DFT results

formula & space group & case & method & result & measured \\
\hline
GaAs & P63/mmc & at 8 GPa & LDA (VWN)+SOC & calculated bandgap energy 0.0 eV & GaAs (phase not stated) at ambient pressure: band gap 1.43 eV (E0 gap) \\
cubic ordered Cd$_{0.5}$Zn$_{0.5}$Sc$_2$O$_4$ & F$\bar{4}$3m, No. 216 & - & MACE-MPA-0+D3(BJ) (machine-learned potential) & lowest q = 0 optical phonon frequency ν$_{opt}$ (minus sign if imaginary) 112.9 cm-1 & - \\
AgNiAsCl & R3m & at 5 GPa & PBE+rVV10L & mean density of states in a window of roughly ±0.2 eV centred on E$_F$ 0.635 states/eV per atom; average band velocity magnitude at E$_F$ 2.880 10⁵ m/s & - \\
hexagonal NaSnP & P6$_3$mc, No. 186 & +1% (10$\bar{1}$0) biaxial strain & PBE & CBM effective mass 0.28 mₑ & - \\